(100) InSnBi surface [I4mm], 3.6 Å thin film by r2SCAN → average nearest-neighbor distance ⟨dNN⟩ 3.091 Å, separation of the film's two opposite outermost atomic planes 2.530 Å, minimum atomic pair distance r_min 3.061 Å
Ga2PBi [I-42d], (110) surface, 8.3 Å film by r2SCAN → average nearest-neighbor distance ⟨dNN⟩ 2.440 Å, separation of the film's two opposite outermost atomic planes 6.918 Å, minimum atomic pair distance r_min 2.315 Å
(110) Ag2Cu3Al8 surface [Cmmm], 6.8 Å thin film by r2SCAN → average nearest-neighbor distance ⟨dNN⟩ 2.490 Å, separation of the film's two opposite outermost atomic planes 5.120 Å, minimum atomic pair distance r_min 2.416 Å
Fe3PtNi2, slab model of the (110) surface, ~7 Å thick, indexed on the ordered crystal's axes, outermost Fe replaced by W by PBEsol → average nearest-neighbor distance ⟨dNN⟩ 2.441 Å, geometric thickness (center to center of the outermost atoms) 5.800 Å, shortest interatomic distance between a substituted site and the remainder of the film 2.477 Å
(100) TiRhPtZn surface [I-4m2], 10.0 Å thin film by r2SCAN → average nearest-neighbor distance ⟨dNN⟩ 2.611 Å, separation of the film's two opposite outermost atomic planes 8.531 Å, minimum atomic pair distance r_min 2.522 Å
Cu2Sb2Se5 [C2/m], sheet, 2 layers by r²SCAN+D3(BJ) → average nearest-neighbor distance ⟨dNN⟩ 2.416 Å, geometric thickness (center to center of the outermost atoms) 14.61 Å, mean interlayer spacing ⟨d⟩ 8.633 Å
In6P2As3Sb [P2/m], (110) surface, 6.9 Å film by PBEsol → average nearest-neighbor distance ⟨dNN⟩ 2.591 Å, separation of the film's two opposite outermost atomic planes 6.375 Å, minimum atomic pair distance r_min 2.467 Å
(11-20) LaYNi4Sn2 surface [P-6m2], 4.3 Å thin film by r2SCAN → average nearest-neighbor distance ⟨dNN⟩ 2.455 Å, separation of the film's two opposite outermost atomic planes 2.666 Å, minimum atomic pair distance r_min 2.371 Å
La6In2N, slab model of the (111) surface, ~12 Å thick, indexed on the ordered crystal's axes, outermost In replaced by Fe by PBEsol → average nearest-neighbor distance ⟨dNN⟩ 2.629 Å, geometric thickness (center to center of the outermost atoms) 8.588 Å, shortest interatomic distance between a substituted site and the remainder of the film 3.016 Å
(100) Co2Ge3O8 surface [C2/m], 9.5 Å thin film by HSE06 → average nearest-neighbor distance ⟨dNN⟩ 1.876 Å, separation of the film's two opposite outermost atomic planes 7.955 Å, minimum atomic pair distance r_min 1.847 Å
Zr2Ni2GeSb [I-42d], (110) surface, 6.3 Å film by r2SCAN → average nearest-neighbor distance ⟨dNN⟩ 2.500 Å, separation of the film's two opposite outermost atomic planes 4.671 Å, minimum atomic pair distance r_min 2.434 Å
HfPtS3Se [Pm], atomically thin sheet, 2-layer by HSE06+D3 → average nearest-neighbor distance ⟨dNN⟩ 2.424 Å, geometric thickness (center to center of the outermost atoms) 9.089 Å, mean interlayer spacing ⟨d⟩ 6.067 Å
(10-10) Fe3As surface [P63/mmc], 4.3 Å thin film by PBEsol → average nearest-neighbor distance ⟨dNN⟩ 2.401 Å, separation of the film's two opposite outermost atomic planes 3.001 Å, minimum atomic pair distance r_min 2.364 Å
Pt4Si [P4/nmm], (100) surface, 7.9 Å film by r2SCAN → average nearest-neighbor distance ⟨dNN⟩ 2.465 Å, separation of the film's two opposite outermost atomic planes 5.993 Å, minimum atomic pair distance r_min 2.358 Å
(110) Fe5Pt4Pd surface [P2/m], 4.6 Å thin film by PBEsol → average nearest-neighbor distance ⟨dNN⟩ 2.493 Å, separation of the film's two opposite outermost atomic planes 3.171 Å, minimum atomic pair distance r_min 2.446 Å
(010) Sc2In2GaN5 surface [Immm], 6.8 Å thin film by HSE06 → average nearest-neighbor distance ⟨dNN⟩ 2.194 Å, separation of the film's two opposite outermost atomic planes 4.648 Å, minimum atomic pair distance r_min 2.131 Å
(100) Sc2As surface [P4/nmm], 11.8 Å thin film by r2SCAN → average nearest-neighbor distance ⟨dNN⟩ 2.762 Å, separation of the film's two opposite outermost atomic planes 10.57 Å, minimum atomic pair distance r_min 2.694 Å
(110) Ru2NiGeSi2 surface [P4/mmm], 8.4 Å thin film by r2SCAN → average nearest-neighbor distance ⟨dNN⟩ 2.441 Å, separation of the film's two opposite outermost atomic planes 7.031 Å, minimum atomic pair distance r_min 2.353 Å
Hf2Au3Cu, slab model of the (110) surface, ca. 7 Å thick, outermost gold exchanged for silver by PBEsol → average nearest-neighbor distance ⟨dNN⟩ 2.772 Å, geometric thickness (center to center of the outermost atoms) 5.132 Å, shortest interatomic distance between a substituted site and the remainder of the film 2.763 Å
(11-20) LaLuO3 surface [P3m1], 7.5 Å thin film by r2SCAN → average nearest-neighbor distance ⟨dNN⟩ 2.190 Å, separation of the film's two opposite outermost atomic planes 6.001 Å, minimum atomic pair distance r_min 2.117 Å
(100) Y2GaSi2 surface [Immm], 4.0 Å thin film by r2SCAN → average nearest-neighbor distance ⟨dNN⟩ 2.672 Å, separation of the film's two opposite outermost atomic planes 2.819 Å, minimum atomic pair distance r_min 2.467 Å
Y4Ga2N, slab model of the (001) surface, ~15 Å thick, indexed on the ordered crystal's axes, outermost Y replaced by In by PBEsol → average nearest-neighbor distance ⟨dNN⟩ 2.537 Å, geometric thickness (center to center of the outermost atoms) 12.09 Å, shortest interatomic distance between a substituted site and the remainder of the film 2.614 Å
(110) CaAg2In surface [Fm-3m], 9.8 Å thin film by r2SCAN → average nearest-neighbor distance ⟨dNN⟩ 2.930 Å, separation of the film's two opposite outermost atomic planes 8.528 Å, minimum atomic pair distance r_min 2.881 Å
BaTeS3 [Pnma], (001) surface, 16.5 Å film by HSE06 → average nearest-neighbor distance ⟨dNN⟩ 2.532 Å, separation of the film's two opposite outermost atomic planes 15.39 Å, minimum atomic pair distance r_min 2.341 Å